When an unsupported 2-cation-layer (001) slab cleaved from ferroelectric o-Hf0.5Zr0.5O2 (Pca21) (polar axis c, Hf and Zr in alternate planes, with 2 H2O taken up on each face per 26 Å² cell) is calculated with r2SCAN+rVV10 (remark: not checked against measurements; it may have no barrier to the lower form; only metastable), the effective coordination number in cation layer 1, counted from the positively polarized surface is 6.6 and the effective coordination number in cation layer 2, counted from the positively polarized surface is 7.5. When an ordered monolayer of the thiol C2H6S (R-SH → RS* + ½ H2, R = ethyl) on (0001) face of bare ruthenium (3.97 molecules per nm², 1 per cell) is calculated with optB88-vdW on rev-vdW-DF2 geometries (remark: this kind of calculation missed its lab check; such changes were mostly too negative; noisy by about 0.05 eV), the Φ_coated − Φ_uncoated is -2.20 eV. We ran HISS + transition-state theory with a kT/h prefactor on a Si dangling bond back-bonded to three O atoms near the SiO2/Si(001) interface (3.1 Å into the amorphous SiO2 from interface 1, total charge 0, reaction: Si• + H2 → Si-H + H) (remark: one path at one site in one model; the same calculation in HSE06 missed its lab check) and found that its common logarithm of the forward rate coefficient in s⁻¹, with zero-point correction, at 125 °C is 8.1 and its common logarithm of the forward rate coefficient in s⁻¹, with zero-point correction, at 400 °C is 10.3. We ran B2GP-PLYP-D3(BJ)//ωB97X-D3(BJ) on the F-loss channel forming CHF2CFCHF2⁻ in DEA to gaseous CHF2CF2CHF2 (parent molecule: 1,1,2,2,3,3-hexafluoropropane) (remark: not checked against measurements) and found that its thermodynamic threshold energy at 0 K is 2.93 eV.